Computed values

InGaB2As4 in P1, +1.5% biaxial strain in the (001) plane by evGW0@r2SCAN => calculated band gap 0.45 eV
AlGaN2 in P3m1, -2.4% uniaxial strain along [11-20] by SCAN0 => calculated band gap 4.72 eV
TaTiNb4Ge4 in P4/m, +1.5% biaxial strain in the (110) plane by DFT (PBEsol) => calculated band gap 0.00 eV
Dy2SbO2 in I4/mmm by DFT (PBEsol) => calculated band gap 0.00 eV
Au5Al3 in Cmmm, on the lattice of Pt5Al3 by DFT (r2SCAN) => calculated band gap 0.00 eV
SrCaMg2Ag4 in Pmm2, +1.2% biaxial strain in the (010) plane by AM05 => calculated band gap 0.00 eV
W5MoN6 in P3m1 by hybrid DFT (HSE06) => calculated band gap 0.00 eV
Ag4SiCS6 in Pm by hybrid DFT (HSE06) => calculated band gap 1.19 eV